compound	space group	case	functional	remark	electron affinity [eV]
Sb2S3 (antimony sulfide)	No. 11	nanosheet, 3L	HSE06+D3(BJ)	-	3.87
YSeF (yttrium fluoroselenide)	No. 194	(10-10)-oriented surface, 3.5 Å thick film	GGA-PBEsol	-	3.55
(111)-oriented Cs2MnBr6 surface	No. 225	12.2 Å thick film	BLYP	-	4.61
InAl2P2As	-	(100)-oriented slab, thickness t ≈ 8 Å (ordered-cell indices)	r²SCAN	-	4.15
(001)-oriented SrYCuSe3 surface	No. 11	8.7 Å thick film	mTASK	-	1.89
InAl3P2As2	R3m	(11-20) surface, 8.0 Å film	r²SCAN	-	4.06
(100)-oriented ScGeSe surface	No. 129	7.3 Å thick film	HSE06	-	4.75
(100)-oriented CuBiS2 surface	No. 43	7.6 Å thick film	HSEsol	-	3.11
(010)-oriented ordered Cd0.75Hg0.25S0.75Se0.25 surface	No. 8	8.4 Å thick film	r²SCAN	-	4.31
(100)-oriented ordered Cd0.6Hg0.4S0.6Se0.4 surface	No. 5	18.8 Å thick film	HSE06	-	5.02
(010)-oriented BeHg4Te5 surface	No. 8	8.9 Å thick film	r²SCAN	-	4.07
Cd3Hg2Se2Te3	Cm	(010) surface, 6.7 Å film	HSE06	-	3.91
(11-20)-oriented ordered Cd0.2Zn0.8Se0.4Te0.6 surface	No. 160	4.2 Å thick film	HSE06	-	2.95
(110)-oriented La2NSeF surface	No. 12	7.6 Å thick film	LDA	doubtful: the cells may differ in a second way, such as a distortion that only some of them made, so their differences needn't come from the stated change	1.96
(010)-oriented Sr2Ag2ZrS5 surface	No. 12	7.7 Å thick film	GGA-PBEsol	-	3.60
Pb4CdTe5	C2/m	(100) surface, 15.4 Å film	GGA-PBEsol	-	4.01
(110)-oriented chalcopyrite silver indium selenide surface	No. 122	8.6 Å thick film	r²SCAN	-	4.46
(100)-oriented ordered Mg0.4Cd0.4Zn0.2S surface	No. 44	8.0 Å thick film	vdW-DF2	-	4.35
CoSBr	C2/m	sheet, 2 layers	rev-vdW-DF2	-	5.11
NaTlO2	I41/amd	(101) surface, 12.8 Å film	r2SCAN+rVV10	-	3.67
(010)-oriented Ge9C surface	No. 8	3.9 Å thick film	HSE06	doubtful	4.36
HfSSe	No. 12	nanosheet, 1-layer	vdW-DF-cx	-	5.21
(11-20)-oriented ordered ZnS0.2Se0.6Te0.2 surface	No. 160	8.0 Å thick film	PBEsol+D3(BJ)	-	3.64
Ag3AsS4 (silver thioarsenate)	No. 31	(100)-oriented surface, 11.6 Å thick film	r2SCAN+D3(BJ)-ATM	-	4.49
Ga2SSeTe	Cm	(010) surface, 9.7 Å film	LDA	-	4.12
(010)-oriented Y2PtSi surface	No. 38	4.0 Å thick film	r2SCAN+SOC	-	2.03
(100)-oriented ordered Hg0.6Zn0.4Te surface	No. 119	6.7 Å thick film	GGA-PBEsol	-	3.97
ordered HfPtS1.5Se2.5	-	As_S (site 1 of 3) in a sheet, 1 in every 9 substituted	r²SCAN	-	5.16
(110)-oriented YTaIr2Sb2 surface	No. 31	12.0 Å thick film	GGA-PBEsol	-	3.75
(100)-oriented Na2MgSnSe4 surface	No. 82	6.9 Å thick film	HISS	-	3.57
(110)-oriented Sn2HgS3 surface	No. 139	11.5 Å thick film	r2SCAN-L	-	3.76
(001)-oriented RbNaCdO2 surface	No. 15	9.6 Å thick film	r²SCAN	-	1.90